Calculated properties

magnesium hafnium nitride MgHfN2 [#141] by DFT-r2SCAN -> electron mass in the lightest direction 0.20 mₑ, electron mass in the heaviest direction 1.37 mₑ, electrons' distance to the next band at their edge 2.40 eV, electrons' least distance to the next band, among the states near their edge 2.04 eV, distance from the electrons' edge to the other spin's 0.00 eV, hole mass in the lightest direction 0.60 mₑ
Ba5Ta4O15 [P-3m1] by a calculation of effective masses (r2SCAN on HSE06's structure, without spin-orbit coupling) -> electron mass in the lightest direction 0.92 mₑ, electron mass in the heaviest direction 21.55 mₑ, density-of-states mass of the electrons 1.64 mₑ, electrons' distance to the next band at their edge 0.11 eV, electrons' least distance to the next band, among the states near their edge 0.04 eV, distance from the electrons' edge to the other spin's 0.00 eV
NaInSe2 [R-3m] by r2SCAN+rVV10 -> electron mass in the lightest direction 0.32 mₑ, electron mass in the heaviest direction 0.50 mₑ, electrons' distance to the next band at their edge 2.76 eV, electrons' least distance to the next band, among the states near their edge 2.68 eV, distance from the electrons' edge to the other spin's 0.00 eV, hole mass in the lightest direction 0.52 mₑ
K2NiF4-type Ba2ZrO4 by DFT-r2SCAN -> electron mass in the lightest direction 0.38 mₑ, electrons' distance to the next band at their edge 0.72 eV, electrons' least distance to the next band, among the states near their edge 0.25 eV, distance from the electrons' edge to the other spin's 0.00 eV, hole mass in the lightest direction 0.99 mₑ, hole mass in the heaviest direction 3.92 mₑ
potassium indium sulfide KIn5S8 [#8] by r2SCAN+rVV10 -> electron mass in the lightest direction 0.19 mₑ, electron mass in the heaviest direction 0.26 mₑ, electrons' distance to the next band at their edge 0.84 eV, electrons' least distance to the next band, among the states near their edge 0.62 eV, distance from the electrons' edge to the other spin's 0.00 eV, hole mass in the lightest direction 0.55 mₑ